Compound  Case  Functional  Remark  Binding energy to a neighbouring Zr vacancy (positive if they attract) [eV]
substitutional tantalum on an zirconium site in a-Zr41Si11N48  sample mean, one value per site  PBEsol on r²SCAN geometries  not checked against measurements; a learned potential made the glass; sites were chosen for an easy hop of the host's atom  -0.03